At the r²SCAN level, Cu_Si at the coincidence-site-lattice interface between Si-terminated CoSi₂(111) and N-terminated wurtzite AlN(000-1) (1 solute per 1.10 nm², 9:13 surface unit cell match, twist angle 13.9°, AlN strain 0.7% and 0.7%) (remark: this method missed its lab check; an idealized interface, with no sites tried inside the AlN; the conductor would break within itself first) shows a free-surface minus interface segregation energy per solute atom (Rice-Wang, negative = embrittling), with the solute on the CoSi₂ fracture surface of 0.96 eV and a change in ideal work of separation per unit area on solute segregation, solute remaining on the CoSi₂ surface of 0.14 J/m².
According to r²SCAN, F interstitial at the coincidence-site interface between θ-CuAl₂(001) (Al-terminated) and WC-type TaN(0001) (Ta-terminated) (1 solute per 1.08 nm², 3:15 surface unit cell match, twist angle 15°, TaN strain 0.1% and -3.7%) (remark: this method missed its lab check; an idealized interface, with no sites tried inside the TaN; the host has moments that may be an artifact; the conductor would break within itself first; the fracture surfaces are metastable) has a free-surface minus interface segregation energy per solute atom (Rice-Wang, negative = embrittling), with the solute on the CuAl₂ fracture surface of -0.97 eV and a change in ideal work of separation per unit area on solute segregation, solute remaining on the CuAl₂ surface of -0.14 J/m².
According to r²SCAN, Ga at the Σ3 (111)[1-10] symmetric tilt grain boundary of bcc Mo (1 solute atom per 0.69 nm²) (remark: only its sign was checked against measurements) has a Rice-Wang strengthening energy per solute atom (positive = strengthening, negative = embrittling), solute left at its as-cleaved site of -0.04 eV and an areal change in separation energy caused by the solute, with no solute rearrangement to other sites on the fracture surface of -0.01 J/m².
According to r²SCAN, Mg segregated at the Σ5 (210)[001] symmetric tilt grain boundary in bcc W (1 solute atom per 0.90 nm²) (remark: only its sign was checked against measurements) has a Rice-Wang strengthening energy per solute atom (positive = strengthening, negative = embrittling), solute left at its as-cleaved site of -0.67 eV and an areal change in separation energy caused by the solute, with no solute rearrangement to other sites on the fracture surface of -0.12 J/m².
At the r²SCAN level, W substituting for Si at the coincidence interface of Si-terminated CoSi2(111) with N-terminated WC-type TaN(0001) (one solute atom per 0.86 nm², matched at 7:12 surface cells, rotated by 10.9°, TaN strained by -2.2% and -2.2%) (remark: this method missed its lab check; an idealized interface, with no sites tried inside the TaN; a lower structure may exist; the clean interface may be only metastable; the conductor would break within itself first; the fracture surfaces are metastable) shows a free-surface minus interface segregation energy per solute atom (Rice-Wang, negative = embrittling), with the solute on the CoSi₂ fracture surface of 0.51 eV and a change in ideal work of separation per unit area on solute segregation, solute remaining on the CoSi₂ surface of 0.10 J/m².
According to GGA-PBEsol, P_Mo at the coincidence interface of tetragonal MoSi₂(110) with 3C-SiC(111) terminated by Si (1 solute per 0.71 nm², 4:9 surface unit cell match, twist angle 0.1°, SiC strain -2% and -2.3%) (remark: the same calculation in r2SCAN missed its lab check; an idealized interface, with no sites tried inside the SiC) has a free-surface minus interface segregation energy per solute atom (Rice-Wang, negative = embrittling), with the solute on the MoSi₂ fracture surface of -1.31 eV.
At the GGA-PBEsol level, S at the (20-21)[1-210] symmetric tilt grain boundary of hcp Ru (1 solute atom per 0.72 nm²) (remark: only its sign in r2SCAN was checked against measurements) shows a Rice-Wang ΔW_sep per solute, most favorable free-surface site on either side of the fracture (< 0 embrittling) of -3.38 eV.
According to r²SCAN, In at the coincidence interface of Cu(111) with C-terminated 3C-SiC(-1-1-1) (one solute atom per 0.72 nm², matched at 13:9 surface cells, rotated by 13.9°, SiC strained by -1.4% and -1.4%) (remark: this method missed its lab check; an idealized interface, with no sites tried inside the SiC) has a Rice-Wang embrittlement energy per solute atom, signed negative for embrittlers and positive for cohesion enhancers, solute ending up on the Cu fracture surface of -1.11 eV and a ΔW_sep per unit area, solute staying with the Cu slab on separation of -0.25 J/m².